Within DFT (PBEsol), a neutral C vacancy (site 1 of 2) in Ge2SiC (space group Cm) (32-atom cell) is found to have a density of states within about 0.4 eV of the Fermi energy of 0.192 states/eV per atom.
In5AlP3As3 (space group Pm) was studied in PET-OMAD-S (machine-learned potential), where its bulk modulus B equals 61 GPa.